First-principles data

compound; case; theory; remark; result
non-crystalline Ga-Zn oxide of metal composition Ga:Zn = 1:2; O atom (bonded to 1 Ga and 3 Zn at 1.91 to 2.21 Å), defect-free, quenched sample 5; LAK on r2SCAN geometries; "such values missed their lab check; a learned potential made the glass"; oxygen-17 quadrupolar coupling C_Q 3.19 MHz
amorphous In-Zn oxide (In:Zn = 1:3); O atom (bonded to 2 In and 2 Zn at 1.99 to 2.29 Å), defect-free, quenched sample 7; LAK on r2SCAN geometries; "such values missed their lab check; a learned potential made the glass"; oxygen-17 quadrupolar coupling C_Q 2.49 MHz
non-crystalline In-Ga oxide of metal composition In:Ga = 1:5; "O atom (bonded to 1 In and 2 Ga; 3.30 Å from the defect) at an O vacancy with two H 3.9 and 4.1 Å away (charge 0; as two H on metals; the missing O was bonded to 3 Ga; the metals nearest to the vacant site are Ga at 2.1 Å, Ga at 2.1 Å, Ga at 2.8 Å, Ga at 2.9 Å and Ga at 2.9 Å)"; HSE06 on r2SCAN geometries; "such values missed their lab check; a learned potential made the glass; includes a lasting rearrangement of the glass"; oxygen-17 quadrupolar coupling C_Q 5.37 MHz
non-crystalline In-Zn oxide of metal composition In:Zn = 2:1; "O atom (bonded to 2 In and 2 Zn; 3.71 Å from the defect) at an O vacancy with one H 3.3 Å away (charge -1; as H on metal; the missing O was bonded to 3 In and 1 Zn; the metals nearest to the vacant site are In at 1.8 Å, In at 1.9 Å, In at 2.0 Å, In at 3.4 Å and In at 3.5 Å)"; HSE06 on r2SCAN geometries; "such values missed their lab check; a learned potential made the glass; metals trap two of the electrons, and in HSE06 such forms are almost never as stable as charge +1"; oxygen-17 quadrupolar coupling C_Q 3.54 MHz
amorphous Ga2O3; "O atom (bonded to 4 Ga; 2.57 Å from the defect) at interstitial H (charge +1; as a hydroxyl; nearest metals Ga at 2.4 Å, Ga at 2.4 Å, Ga at 2.6 Å, Ga at 2.7 Å and Ga at 3.4 Å)"; r²SCAN; "such values missed their lab check; a learned potential made the glass"; "oxygen-17 quadrupolar coupling C_Q 2.83 MHz; electric field gradient asymmetry parameter 0.11"
non-crystalline In-Ga oxide of metal composition In:Ga = 1:2; O atom (bonded to 1 In and 2 Ga at 1.83 to 2.16 Å) (the lower in coupling of 2 such), defect-free, quenched sample 6; LAK on r2SCAN geometries; "such values missed their lab check; a learned potential made the glass; the sign means little, as η is near 1"; oxygen-17 quadrupolar coupling C_Q 3.43 MHz
amorphous In-Ga-Zn-O (In:Ga:Zn = 2:3:1); "O atom (bonded to 2 In and 2 Ga; to 1 In and 2 Ga without the defect; 3.99 Å from the defect) at an O vacancy (charge +2; the missing O was bonded to 2 In, 1 Ga and 1 Zn; nearest metals In at 2.0 Å, Zn at 2.0 Å, In at 2.4 Å, Ga at 2.6 Å and Ga at 3.6 Å)"; LAK on r2SCAN geometries; "such values missed their lab check; a learned potential made the glass"; oxygen-17 quadrupolar coupling C_Q 3.03 MHz
amorphous In-Ga-Zn-O (In:Ga:Zn = 3:2:1); O atom (bonded to 1 In, 1 Ga and 1 Zn at 1.91 to 2.22 Å), defect-free, quenched sample 6; r2SCAN with semicore states; "such values missed their lab check; a learned potential made the glass"; oxygen-17 quadrupolar coupling C_Q 3.99 MHz
amorphous Ga-Zn oxide (Ga:Zn = 2:1); "O atom (bonded to 2 Ga and 1 Zn; 2.73 Å from the defect) at an O vacancy holding one H (charge -1; as H on metal; the missing O was bonded to 2 Ga and 1 Zn; nearest metals Ga at 1.8 Å, Ga at 1.9 Å, Ga at 3.1 Å, Ga at 3.1 Å and Zn at 3.3 Å)"; HSE06 on r2SCAN geometries; "such values missed their lab check; a learned potential made the glass; metals trap two of the electrons"; oxygen-17 quadrupolar coupling C_Q 4.67 MHz
non-crystalline Ga-Zn oxide of metal composition Ga:Zn = 1:5; "O atom (bonded to 1 Ga and 2 Zn; 2.72 Å from the defect) at an O vacancy holding one H (charge -1; as H on metal; the missing O was bonded to 2 Ga and 1 Zn; nearest metals Ga at 1.4 Å, Ga at 1.6 Å, Zn at 1.7 Å, Zn at 3.2 Å and Zn at 3.3 Å)"; HSE06 on r2SCAN geometries; "such values missed their lab check; a learned potential made the glass; it may ionize in a larger cell; metals trap two of the electrons, and in HSE06 such forms are almost never as stable as charge +1; the sign means little, as η is near 1"; oxygen-17 quadrupolar coupling C_Q 4.55 MHz
amorphous In-Zn oxide (In:Zn = 1:2); "O atom (bonded to 1 In and 3 Zn; 2.41 Å from the defect) at an O vacancy holding two H (charge 0; as two H on metals; the missing O was bonded to 1 In and 3 Zn; nearest metals Zn at 1.8 Å, In at 1.8 Å, Zn at 2.2 Å, Zn at 2.7 Å and In at 3.2 Å)"; r²SCAN; "such values missed their lab check; a learned potential made the glass"; "oxygen-17 quadrupolar coupling C_Q -2.01 MHz; electric field gradient asymmetry parameter 0.86"
non-crystalline Ga-Zn oxide of metal composition Ga:Zn = 1:1; O atom (bonded to 2 Ga and 1 Zn at 1.82 to 2.05 Å), defect-free, quenched sample 3; r2SCAN with semicore states; "such values missed their lab check; a learned potential made the glass"; oxygen-17 quadrupolar coupling C_Q 3.66 MHz
amorphous In-Ga-Zn oxide (In:Ga:Zn = 10:1:1); O atom (bonded to 3 In at 2.06 to 2.09 Å), defect-free, quenched sample 5; LAK on r2SCAN geometries; "such values missed their lab check; a learned potential made the glass"; oxygen-17 quadrupolar coupling C_Q 4.41 MHz
non-crystalline In-Ga oxide of metal composition In:Ga = 2:1; "O atom (bonded to 1 In and 2 Ga; 2.67 Å from the defect) at two interstitial H from a split H2 (charge 0; as one H on metal and a hydroxyl; the metals nearest to either H are In at 1.7 Å, Ga at 2.5 Å, In at 2.7 Å, In at 2.8 Å and In at 3.0 Å)"; LAK on r2SCAN geometries; "such values missed their lab check; a learned potential made the glass"; oxygen-17 quadrupolar coupling C_Q 5.16 MHz
amorphous In-Ga-Zn-O (In:Ga:Zn = 1:3:6); "O atom (bonded to 1 In and 3 Zn; 2.94 Å from the defect) at an O vacancy with one H 4.2 Å away (charge -1; as H on metal; the missing O was bonded to 1 Ga and 3 Zn; the metals nearest to the vacant site are Zn at 1.4 Å, Zn at 1.4 Å, Zn at 1.6 Å, Zn at 3.4 Å and Zn at 3.4 Å)"; LAK on r2SCAN geometries; "such values missed their lab check; a learned potential made the glass; metals trap two of the electrons, and in HSE06 such forms are almost never as stable as charge +1"; oxygen-17 quadrupolar coupling C_Q -1.68 MHz
non-crystalline In-Zn oxide of metal composition In:Zn = 5:1; "O atom (of a hydroxyl; neighbours Zn at 1.91 Å (which has 5 O), In at 2.10 Å (5 O); H at 1.005 Å; 1.0 Å from the defect) at interstitial H (charge -1; as a hydroxyl; nearest metals Zn at 2.3 Å, Zn at 2.6 Å, In at 2.7 Å, In at 2.7 Å and In at 3.0 Å)"; LAK on r2SCAN geometries; "such values missed their lab check; a learned potential made the glass; it may ionize in a larger cell; metals trap two of the electrons, and in HSE06 such forms are almost never as stable as charge +1; includes a lasting rearrangement of the glass; the sign means little, as η is near 1"; "oxygen-17 quadrupolar coupling C_Q -4.96 MHz; electric field gradient asymmetry parameter 0.77"
amorphous In-Ga oxide (In:Ga = 1:1); "O atom (bonded to 2 In and 1 Ga; 3.73 Å from the defect) at an O vacancy with one H 3.2 Å away (charge -1; as H on metal; the missing O was bonded to 3 In and 1 Ga; the metals nearest to the vacant site are Ga at 1.7 Å, In at 1.8 Å, In at 2.5 Å, Ga at 3.6 Å and Ga at 3.7 Å)"; LAK on r2SCAN geometries; "such values missed their lab check; a learned potential made the glass; metals trap two of the electrons, and in HSE06 such forms are almost never as stable as charge +1"; oxygen-17 quadrupolar coupling C_Q 3.62 MHz
amorphous In-Ga-Zn oxide (In:Ga:Zn = 1:3:2); "O atom (bonded to 1 In, 1 Ga and 2 Zn; 2.89 Å from the defect) at an O vacancy holding two H (charge +2; as one H on metal and a hydroxyl; the missing O was bonded to 2 Ga and 2 Zn; nearest metals Zn at 1.5 Å, Ga at 1.9 Å, Zn at 2.2 Å, Ga at 2.3 Å and Ga at 3.3 Å)"; r²SCAN; "such values missed their lab check; a learned potential made the glass"; "oxygen-17 quadrupolar coupling C_Q -3.00 MHz; electric field gradient asymmetry parameter 0.20"
amorphous In-Ga-Zn-O (In:Ga:Zn = 2:1:1); "O atom (bonded to 2 In and 1 Ga; 2.62 Å from the defect) at an O vacancy with one H 2.3 Å away (charge -1; as H on metal; the missing O was bonded to 1 In and 2 Ga; the metals nearest to the vacant site are Ga at 1.7 Å, In at 1.7 Å, Ga at 2.2 Å, Zn at 3.2 Å and In at 3.2 Å)"; HSE06 on r2SCAN geometries; "such values missed their lab check; a learned potential made the glass; it may ionize in a larger cell; metals trap two of the electrons, and in HSE06 such forms are almost never as stable as charge +1"; oxygen-17 quadrupolar coupling C_Q 5.59 MHz
amorphous In-Ga-Zn-O (In:Ga:Zn = 1:1:2); "O atom (bonded to 2 In and 2 Zn; to 2 In and 1 Zn without the defect; 3.90 Å from the defect) at interstitial H (charge +1; as a hydroxyl; nearest metals Zn at 2.4 Å, Zn at 2.6 Å, Zn at 2.8 Å, Ga at 2.9 Å and In at 3.0 Å)"; LAK on r2SCAN geometries; "such values missed their lab check; a learned potential made the glass; includes a lasting rearrangement of the glass"; oxygen-17 quadrupolar coupling C_Q -1.77 MHz
non-crystalline Ga-Zn oxide of metal composition Ga:Zn = 5:1; O atom (bonded to 2 Ga and 2 Zn at 1.88 to 2.08 Å), defect-free, quenched sample 8; LAK on r2SCAN geometries; "such values missed their lab check; a learned potential made the glass"; oxygen-17 quadrupolar coupling C_Q -2.92 MHz
amorphous In-Ga-Zn-O (In:Ga:Zn = 5:1:6); O atom (bonded to 4 Zn at 1.91 to 2.01 Å), defect-free, quenched sample 6; LAK on r2SCAN geometries; "such values missed their lab check; a learned potential made the glass"; oxygen-17 quadrupolar coupling C_Q 1.24 MHz
amorphous In-Ga-Zn-O (In:Ga:Zn = 2:1:3); O atom (bonded to 2 In, 1 Ga and 1 Zn at 1.85 to 2.52 Å), defect-free, quenched sample 3; LAK on r2SCAN geometries; "such values missed their lab check; a learned potential made the glass"; oxygen-17 quadrupolar coupling C_Q -3.49 MHz
amorphous In-Ga-Zn-O (In:Ga:Zn = 5:1:3); "O atom (bonded to 2 In and 2 Zn; 3.09 Å from the defect) at an O vacancy holding one H (charge +1; as H on metal; the missing O was bonded to 1 In, 1 Ga and 1 Zn; nearest metals Ga at 1.7 Å, Zn at 1.8 Å, In at 2.3 Å, Zn at 3.4 Å and In at 3.5 Å)"; r²SCAN; "such values missed their lab check; a learned potential made the glass"; "oxygen-17 quadrupolar coupling C_Q 1.27 MHz; electric field gradient asymmetry parameter 0.88"